Simulation summary

[DFT (r2SCAN)] (10-10) Ta2RuN3 surface (space group P-62m, no. 189), slab thickness = 8.9 Å: γ_surf = 3.22 J/m^2
[PBEsol+D3(BJ)] Rb2HOCl (space group P21/m), (100) surface, 12.5 Å film (remark: doubtful: it includes the strain energy of another functional's geometry): γ_surf = 0.32 J/m^2